First-principles data

compound, space group, system, functional, remark, result
Hf4ZrCo5, P4/mmm, "(101) surface, 9.2 Å film", HISS, -, computed E_gap 0.00 eV
BiIn₂IrO₈, #65, -, MACE-MPA-0 (machine-learned potential), not the ground state, heat of formation -1.28 eV atom⁻¹
Ge₈NbTi₃, #21, "tungsten substituting for titanium (W_Ti) (site 2 of 2), 1 out of 6", DFT (PBEsol), -, energy of substitution 1.83 eV
Al₃CuGe₂Mg₃, #157, "nickel substituting for germanium (Ni_Ge), 1 out of 6", DFT (PBEsol), -, N(E) within ~0.4 eV of E_F 0.277 states/eV per atom
BaMg₂O₃, #71, "(100) slab, 3.5 Å thick layer", DFT (LDA), -, ionization potential (IP) 4.62 eV
InNi₂PdSb, #156, "(112̄0) slab, 8.4 Å thick layer", HSE12s, doubtful: it includes the strain energy of another functional's geometry, surface formation energy 1.11 J/m^2
B₂CaNbO₆, #148, "neutral boron interstitial (Bᵢ), pure-element reservoirs, 40-atom supercell", DFT (PBEsol), -, formation energy E_f 1.37 eV
ZnSiSb2, I-42d, "(110) surface, 10.7 Å film", DFT (PBEsol), -, ionization potential (IP) 4.66 eV